With r²SCAN, we obtain for a neutral Si-on-Sn antisite (next to 1 C) in Sn₂Si₄C₃Ge₃ (Pm) (periodic cell with 24 atoms) an electronic density of states near the Fermi level (within about 0.4 eV) of 0.203 states/eV per atom. With optB88-vdW, we obtain for a neutral Sr monovacancy (9-fold site) in Sr₃Pd₂As₃ (P2₁/m) (periodic cell with 32 atoms) an electronic density of states near the Fermi level (within about 0.4 eV) of 0.456 states/eV per atom. Calculations on Zr-site W in ZrTiPd (P4/nmm) (1 in every 8 substituted) with r²SCAN yield an electronic density of states near the Fermi level (within about 0.4 eV) of 0.789 states/eV per atom. With GGA-PBEsol, we obtain for Co-site Pd in Nb₂Fe₃Co (R3̄m) (1 in every 4 substituted) an electronic density of states near the Fermi level (within about 0.4 eV) of 1.267 states/eV per atom, a degree of spin polarisation around EF of 3.32 %, a net spin magnetic moment per cell of 11.05 μB and a largest local magnetic moment (spin contribution) of 1.147 μB. With optB88-vdW, we obtain for Ba substituting for Rb in RbF2 (I4/mmm) (1 in 8) an electronic density of states near the Fermi level (within about 0.4 eV) of 0.898 states/eV per atom. With optB88-vdW, we obtain for the neutral H interstitial in ScCu₉In₂ (C2/m) (periodic cell with 36 atoms) an electronic density of states near the Fermi level (within about 0.4 eV) of 0.440 states/eV per atom. With WC, we obtain for Fe-site Li (8-fold site) in eta-Fe₅Si₃ (10% Li substitution) an electronic density of states near the Fermi level (within about 0.4 eV) of 0.771 states/eV per atom, a degree of spin polarisation around EF of -30.37 %, a net spin magnetic moment per cell of 11.89 μB and a largest local magnetic moment (spin contribution) of 1.580 μB. Calculations on Ir-site Fe in IrGaAl₄ (Fddd) (1 in every 4 substituted) with GGA-PBEsol yield an electronic density of states near the Fermi level (within about 0.4 eV) of 0.395 states/eV per atom. With HSE, we obtain for a neutral Y interstitial in Y₆Bi₂Sb₃Te (C2/m) (periodic cell with 36 atoms) an electronic density of states near the Fermi level (within about 0.4 eV) of 0.331 states/eV per atom. With BEEF-vdW, we obtain for Co-site Ir in Y₂Ru₃CoSi₄ (P4̄m2) (1 in every 4 substituted) an electronic density of states near the Fermi level (within about 0.4 eV) of 0.506 states/eV per atom. Calculations on Mn-site Cr in MnTe₂ (Cmcm) (1 in every 8 substituted) with HSE yield an electronic density of states near the Fermi level (within about 0.4 eV) of 0.259 states/eV per atom, a degree of spin polarisation around EF of -3.13 %, a net spin magnetic moment per cell of 0.392 μB and a largest local magnetic moment (spin contribution) of 4.080 μB. With N12, we obtain for Nb₂Rh₉Zn (P4/mmm) an electronic density of states near the Fermi level (within about 0.4 eV) of 0.896 states/eV per atom. With N12, we obtain for Cl substituting for S (4-fold site) in Nb6SnS8 (P-3) (1 in 24) an electronic density of states near the Fermi level (within about 0.4 eV) of 0.334 states/eV per atom. Calculations on Ti4Mn16Al3Ga (P-43m) with GGA-PBEsol yield an electronic density of states near the Fermi level (within about 0.4 eV) of 1.241 states/eV per atom and a mixing energy relative to TiMn₄Al and TiMn₄Ga in the F4̄3m structure of -0.361 meV per atom. Calculations on a neutral Ag vacancy in AgZnIn (P3m1) (27-atom cell) with r²SCAN (remark: doubtful) yield an electronic density of states near the Fermi level (within about 0.4 eV) of 0.314 states/eV per atom. Calculations on a neutral Hf-on-Rh antisite in Hf₂ZrRh (P4/mmm) (periodic cell with 32 atoms) with HSEsol yield an electronic density of states near the Fermi level (within about 0.4 eV) of 0.808 states/eV per atom. With rVV10, we obtain for S substituting for Te in V2Te (P4/nmm) (1 in 8) an electronic density of states near the Fermi level (within about 0.4 eV) of 0.871 states/eV per atom. Calculations on UTcC₂ (Pnma) with HSE yield an electronic density of states near the Fermi level (within about 0.4 eV) of 0.719 states/eV per atom. Calculations on Ni₄AgAl₅ (P4/mmm) with GGA-PBEsol yield an electronic density of states near the Fermi level (within about 0.4 eV) of 0.359 states/eV per atom. Calculations on Sb substituting for Ge (next to 2 Ge and 2 Sn) in Sn3Ge5C2 (Imm2) (1 in 25) with DFT-LDA yield an electronic density of states near the Fermi level (within about 0.4 eV) of 0.204 states/eV per atom. Calculations on a neutral Co-on-Ti antisite (next to 10 Al and 2 Co) in Ti₃CoAl₈ (P2/m) (periodic cell with 24 atoms) with HSE yield an electronic density of states near the Fermi level (within about 0.4 eV) of 0.345 states/eV per atom. Calculations on Ru₃CoRh₂Al₆ (Cmmm) with optB88-vdW yield an electronic density of states near the Fermi level (within about 0.4 eV) of 0.469 states/eV per atom. Calculations on Ag substituting for Zn in TiFe4Zn (F-43m) (1 in 4) with optB86b-vdW (remark: doubtful) yield an electronic density of states near the Fermi level (within about 0.4 eV) of 0.932 states/eV per atom, a degree of spin polarisation around EF of -12.06 %, a net spin magnetic moment per cell of 24.23 μB and a largest local magnetic moment (spin contribution) of 1.785 μB. Calculations on a neutral Ta monovacancy (site 2 of 3) in Ta₃WMo₈ (P1) (periodic cell with 24 atoms) with BEEF-vdW yield an electronic density of states near the Fermi level (within about 0.4 eV) of 0.692 states/eV per atom. With vdW-DF, we obtain for Au₂Ag₇ (P3̄1m) an electronic density of states near the Fermi level (within about 0.4 eV) of 0.245 states/eV per atom. With HSE06+D3(BJ), we obtain for Te-site I in Hf₂Se₃Te (C2/m) (1 in every 4 substituted) an electronic density of states near the Fermi level (within about 0.4 eV) of 0.200 states/eV per atom. Calculations on a neutral Ti monovacancy in Ti₂Ir₂In (P4/mbm) (periodic cell with 30 atoms) with r²SCAN yield an electronic density of states near the Fermi level (within about 0.4 eV) of 0.662 states/eV per atom. Calculations on Ti₅Co₂ (P1̄) with r2SCAN+SOC yield an electronic density of states near the Fermi level (within about 0.4 eV) of 0.871 states/eV per atom. With r²SCAN, we obtain for a neutral Ti vacancy in TiAl2 (P63/mmc) (36-atom cell) an electronic density of states near the Fermi level (within about 0.4 eV) of 0.462 states/eV per atom. With r²SCAN, we obtain for Cd substituting for Ag (next to 8 Ag and 4 Au) in AuAg2 (Fddd) (1 in 16) an electronic density of states near the Fermi level (within about 0.4 eV) of 0.269 states/eV per atom. With r²SCAN, we obtain for Pt-site Zn (next to 2 Pt, 4 Si, 4 Ti and 2 Zr) in ZrTiPt₂Si₂ (Pmc2₁) (1 in every 8 substituted) an electronic density of states near the Fermi level (within about 0.4 eV) of 0.415 states/eV per atom. With SCAN+rVV10, we obtain for a neutral Au monovacancy (7-fold site) in Au₇Al₃ (P6₃mc) (periodic cell with 40 atoms) an electronic density of states near the Fermi level (within about 0.4 eV) of 0.278 states/eV per atom.